First-principles data

Al2WV3C2 (P3m1, #156), neutral antisite tungsten on the aluminum sublattice (next to 6 Al and 6 V), 32-atom host supercell by GGA-PBEsol -> density of states within about 0.4 eV of the Fermi level 0.569 states/eV per atom